Simulation summary

r²SCAN run on WNb (#65) finished: density of states within about 0.2 eV of the Fermi level = 0.644 states/eV per atom, mean Fermi velocity = 7.265 10⁵ m/s
PBE run on RuZrC (#189), (11-20) plane strained biaxially by -2.4% finished: density of states within about 0.2 eV of the Fermi level = 0.512 states/eV per atom, energy relative to the unstrained cell = 21.62 meV/atom, mean in-plane stress, positive in tension = -11.00 GPa
WC run on VSn2S6, sheet, +2% biaxial strain in its plane (remark: doubtful) finished: density of states within about 0.2 eV of the Fermi level = 0.426 states/eV per atom
PBE run on SnLiMg (#216) finished: density of states within about 0.2 eV of the Fermi level = 0.443 states/eV per atom, mean Fermi velocity = 8.290 10⁵ m/s, shear modulus (Hill average) = 13.19 GPa, Young's modulus (Hill average) = 34.99 GPa, elastic constant C11 = 48.43 GPa, elastic constant C12 = 26.21 GPa